| Crystal | System | Functional | Remark | Thermochemical reaction threshold ΔE(0 K) [eV] |
|---|---|---|---|---|
| gas-phase ion-pair formation e⁻ + ZnMe(CF3) → Zn(CF3)⁻ + CH3⁺ + e⁻ | - | r2SCAN-D4//ωB97X-D3(BJ) | not checked against measurements | 11.47 |
| gas-phase dissociative ionization e⁻ + MoCp2(NH2) → MoCp(NH2) + Cp⁺ + 2 e⁻ | - | ωB97M-V//ωB97X-D3(BJ) | not checked against measurements | 11.83 |
| gas-phase ion-pair formation e⁻ + BMe2 → BMe⁺ + CH3⁻ + e⁻ | - | PBE0-D3(BJ)//ωB97X-D3(BJ) | not checked against measurements | 12.05 |
| gas-phase dissociative ionization e⁻ + HfCl4(py) → HfCl3(py)⁺ + Cl + 2 e⁻ | py: pyridine | B2GP-PLYP-D3(BJ)//ωB97X-D3(BJ) | not checked against measurements | 10.34 |
| gas-phase dissociative ionization e⁻ + GaCl(OiPr) → Ga(OiPr) + Cl⁺ + 2 e⁻ | - | CCSD(T)//ωB97X-D3(BJ) | not checked against measurements | 14.99 |
| AlFCl + Cl⁺ + 2e⁻ channel in the electron ionization of gas-phase AlFCl2 | - | CCSD(T)//ωB97X-D3(BJ) | not checked against measurements | 17.88 |
| the gas-phase dissociative ionization e⁻ + TiFCl3 → TiFCl2⁺ + Cl + 2 e⁻ | - | CCSD(T)//ωB97X-D3(BJ) | not checked against measurements; some of this molecule's thresholds have a large triples correction | 13.03 |
| the gas-phase dissociative electron attachment e⁻ + TeH(NHMe) → Te(NHMe) + H⁻ | - | CCSD(T)//ωB97X-D3(BJ) | not checked against measurements | 1.86 |
| RhBr3⁺ + Br + 2e⁻ channel in electron ionization of gaseous RhBr4 | - | B2GP-PLYP-D3(BJ)//ωB97X-D3(BJ) | not checked against measurements; a ground state's spin is unsure | 10.96 |
| gas-phase dissociative electron attachment e⁻ + MeSO3H → CH3SO3 + H⁻ | parent molecule: methanesulfonic acid | B2GP-PLYP-D3(BJ)//ωB97X-D3(BJ) | not checked against measurements | 4.03 |
| gas-phase dissociative ionization e⁻ + Si(OH)(OtBu)3 → Si(OH)(OtBu)2⁺ + OtBu + 2 e⁻ | - | PBE0-D3(BJ)//ωB97X-D3(BJ) | not checked against measurements | 10.93 |
| gas-phase dissociative ionization e⁻ + IrCp(CO)(PMe3) → IrCp(CO) + PMe3⁺ + 2 e⁻ | - | B2GP-PLYP-D3(BJ)//ωB97X-D3(BJ) | not checked against measurements; a ground state's spin is unsure | 11.21 |
| BOF⁺ + F + 2e⁻ channel in electron ionization of gaseous BOF2 | - | B2GP-PLYP-D3(BJ)//ωB97X-D3(BJ) | not checked against measurements | 16.11 |
| GeH2⁺ (weakly bound cluster of fragments) + CF3 + 2e⁻ product channel of electron collisions with GeH2(CF3) in the gas phase | - | r2SCAN-D4//ωB97X-D3(BJ) | not checked against measurements | 11.03 |
| the gas-phase dissociative electron attachment e⁻ + Nb(NtBu)Cl3 → Nb(NtBu)Cl2 + Cl⁻ | - | B2GP-PLYP-D3(BJ)//ωB97X-D3(BJ) | not checked against measurements | 1.19 |
| process WI(g) + e⁻ → W(g) + I⁺(g) + 2e⁻ | - | CCSD(T)//ωB97X-D3(BJ) | not checked against measurements; includes a large, rough spin-orbit shift; a ground state's spin is unsure | 13.08 |
| the gas-phase dissociative ionization e⁻ + B(OiPr) → B + OiPr⁺ (rearranged) + 2 e⁻ | - | r2SCAN-D4//ωB97X-D3(BJ) | not checked against measurements | 11.83 |
| CF + C⁺ + 2e⁻ channel in the electron ionization of gas-phase C2F | parent molecule: fluoroethynyl radical | PBE0-D3(BJ)//ωB97X-D3(BJ) | not checked against measurements | 16.96 |
| reaction MoO2Cl2(g) + e⁻ → MoO2Cl⁻(g) + Cl(g) | - | r2SCAN-D4//ωB97X-D3(BJ) | not checked against measurements; a ground state's spin is unsure | 2.06 |
| gas-phase dissociative electron attachment e⁻ + AlCl3(SMe2) → AlCl3⁻ + Me2S | - | ωB97M-V//ωB97X-D3(BJ) | not checked against measurements | 0.01 |
| reaction WOS2(g) + e⁻ → WOS⁻(g) + S(g) | - | ωB97M-V//ωB97X-D3(BJ) | not checked against measurements | 2.17 |
| ionizing electron–TiCl3(NH2) collision producing TiCl3 + NH2⁺ + 2e in the gas phase | - | PBE0-D3(BJ)//ωB97X-D3(BJ) | not checked against measurements | 14.37 |
| the gas-phase ion-pair formation e⁻ + TiH → Ti⁺ + H⁻ + e⁻ | - | r2SCAN-D4//ωB97X-D3(BJ) | not checked against measurements | 8.42 |
| gas-phase ion-pair formation e⁻ + MeC≡CMe → CH3CCCH2⁺ + H⁻ + e⁻ | parent molecule: 2-butyne | PBE0-D3(BJ)//ωB97X-D3(BJ) | not checked against measurements | 10.96 |